Au2Pt6LuNaB2 (P6/mmm) was studied in r2SCAN meta-GGA, where its mass density equals 15.03 g/cm^3, its formation energy with respect to competing phases equals 23 meV atom⁻¹, its E_coh equals 5.49 eV atom⁻¹ and its DOS(EF) equals 0.23 per eV per atom.